Computed values

Hf2Ni3Si4(110) surface in Cmce, 4.8 Å thick by DFT-r2SCAN → electronic density of states near the Fermi level (within about 0.2 eV) 0.472 states/eV per atom
Fe2RuPb(110) surface in Fm-3m, 8.7 Å thick by DFT-PBEsol → electronic density of states near the Fermi level (within about 0.2 eV) 1.130 states/eV per atom, spin polarisation in the vicinity of the Fermi level -18.50 %, maximum spin magnetic moment on a single atom 2.594 μ_B
Cu3Sn in P6_3/mmc by DFT-PBEsol → electronic density of states near the Fermi level (within about 0.2 eV) 0.269 states/eV per atom
PdTe2, (10-10) slab, ca. 10 Å thick by DFT-PBEsol (remark: doubtful) → electronic density of states near the Fermi level (within about 0.2 eV) 0.286 states/eV per atom
WC-type VN(11-20) surface, 6.8 Å thick by DFT (LDA) → electronic density of states near the Fermi level (within about 0.2 eV) 0.650 states/eV per atom
WPt3(100) surface in I4/mmm, 3.9 Å thick by DFT-r2SCAN → electronic density of states near the Fermi level (within about 0.2 eV) 0.766 states/eV per atom
Fe in Fm-3m by DFT-PBE (remark: doubtful) → electronic density of states near the Fermi level (within about 0.2 eV) 1.603 states/eV per atom, Fermi velocity averaged over the Fermi surface 3.773 10⁵ m/s
Mn2CuSn(100) surface in Ama2, 8.6 Å thick by DFT (LDA) → electronic density of states near the Fermi level (within about 0.2 eV) 0.809 states/eV per atom, spin polarisation in the vicinity of the Fermi level -20.42 %, maximum spin magnetic moment on a single atom 3.749 μ_B
ScCd3 in P63/mmc by optB88-vdW → electronic density of states near the Fermi level (within about 0.2 eV) 0.637 states/eV per atom
BaSi, (001) film, about 10 Å thick by DFT-r2SCAN → electronic density of states near the Fermi level (within about 0.2 eV) 0.606 states/eV per atom
ε-HfH2 in I4/mmm by DFT-PBEsol → electronic density of states near the Fermi level (within about 0.2 eV) 0.169 states/eV per atom
WMoN(110) surface in Imma, 4.5 Å thick by DFT-PBE → electronic density of states near the Fermi level (within about 0.2 eV) 0.918 states/eV per atom
α-Ga(100) surface, 4.5 Å thick by BLYP (remark: doubtful) → electronic density of states near the Fermi level (within about 0.2 eV) 0.448 states/eV per atom
NiSiAs in F-43m, (110) surface, 7.9 Å film by DFT (LDA) (remark: doubtful) → electronic density of states near the Fermi level (within about 0.2 eV) 0.372 states/eV per atom
ordered TiGa0.5Al0.5(110) surface in Pmmm, 9.3 Å thick by DFT-PBE → electronic density of states near the Fermi level (within about 0.2 eV) 1.134 states/eV per atom
WAs2(110) surface in C2/m, 9.3 Å thick by DFT-PBE → electronic density of states near the Fermi level (within about 0.2 eV) 0.561 states/eV per atom